{"formula": "deprotonation of [ZrCl(OH)3(H2O)2] to [ZrCl(OH)4(H2O)]⁻ and H⁺ in aqueous solution", "xc": "ωB97M-V/C-PCM//B3LYP-D4 with no outer waters and a literature proton hydration energy", "remark": "the same calculation in ωB97M-V/SMD missed its lab check", "pK_a at 25 °C": 5.6}
{"formula": "the aqueous equilibrium [WO2(OH)2(H2O)2] ⇌ [WO3(OH)]⁻ + 2 H2O + H⁺", "xc": "ωB97M-V/C-PCM//B3LYP-D4 with no outer waters and a literature proton hydration energy", "remark": "the same calculation in ωB97M-V/SMD missed its lab check", "pK_a at 25 °C": 1.0}
{"formula": "aqueous acid–base equilibrium C3H5N2⁺ ⇌ H⁺ + C3H4N2", "case": "ligand, in any protonation state: pyrazole", "xc": "r²SCAN-D4/SMD//B3LYP-D4 with no outer waters and a literature proton hydration energy", "remark": "the same calculation in ωB97M-V/SMD missed its lab check; the method's mean absolute error on like measurements is 3.4 log units", "pK_a at 25 °C": 0.6}
{"formula": "the aqueous equilibrium [Zn(OH)(H2O)5]⁺ ⇌ [Zn(OH)2(H2O)3] + H2O + H⁺", "xc": "PBE0-D3(BJ)/SMD//B3LYP-D4 with no outer waters and a literature proton hydration energy", "remark": "the same calculation in ωB97M-V/SMD missed its lab check; the method's mean absolute error on like measurements is 4.1 log units", "pK_a at 25 °C": 9.3}